Rb$_2$K$_2$AgAuP$_2$ (space group Pm); r²SCAN; atomic volume: 30 Å³/atom